{"formula": "TaAl3", "sg": "I4/mmm", "case": "D022 structure, in biaxial tension in (100), equal strains in the plane, free along its normal", "xc": "r2SCAN", "remark": "not checked against measurements; in r2SCAN an instability sets in before the peak", "first-peak true stress of the perfect crystal in biaxial tension [GPa]": 16.7, "biaxial engineering strain ε_peak corresponding to the peak stress [%]": 10, "σ_ideal/M_biaxial": 0.056}
{"formula": "Si3N4 (amorphous, surface F: 4.3 nm⁻², surface NH: 4.3 nm⁻²)", "case": "etch step (*N)SiF3 + HF(g) + HF(g) → *NH + HF(g) + SiF4(g) (HF breaking the last Si-N back bond, with a second HF as the proton's relay; once the site has reacted with 2 HF), at the silicon atom originally bound to fluorine at 1.57, 1.57 and 1.58 Å and to nitrogen at 1.68 Å, with the 1.68 Å bond being cleaved, 1.16 nm² slab model", "xc": "r²SCAN+rVV10", "remark": "this method missed its lab check on barriers; a higher saddle may lie on the way; a proton is already shared or passed in the adsorbed state; its edge-sharing tetrahedra may be unusually reactive; one patch of a glass that a learned potential made; one site of one small amorphous model; the reference surface relaxed to a lower form; the surface is metastable, as it has a lower form", "Ea (from the adsorbed state) [eV]": 1.44}
{"formula": "RuAl", "sg": "Pm-3m", "case": "kink in the step along [1-11] on the (110) surface, unreconstructed, from the vicinal (6 5 -2) surface with kinks 8.6 Å apart and terraces 8.0 Å wide, the sort of kink that has 0.5 more Al atoms than the crystal and its terraces would have", "xc": "PBEsol", "remark": "not checked against measurements; not converged with the slab's thickness or the k-mesh; negative in at least one functional, perhaps from numerical error or the kinks' interaction; may include a rearrangement that the flat terrace's cell can't make; depends on the convention for the step's length, here its perpendicular projection", "E_kink at chemical potentials midway between the pure-element limits [meV]": -409}
{"formula": "unsupported (100) nanosheet comprising 6 cationic layers of orthorhombic Pca21-Hf0.5Zr0.5O2", "case": "P along the c axis, layer-ordered Hf/Zr with one cation species per plane, (1×2) in-plane cell, bare surfaces, 2 In on Hf sites and 1 O vacancy per 51 Å², dopants at the film centre", "xc": "r²SCAN on r²SCAN+rVV10 geometries", "remark": "not checked against measurements; the doped film is only metastable; includes a rearrangement of a face; its sign can depend on which middle layer the dopants took", "change in the vacuum-level step ΔE_vac due to doping (high-E_vac minus low-E_vac surface, labeled before doping) [eV]": -0.38}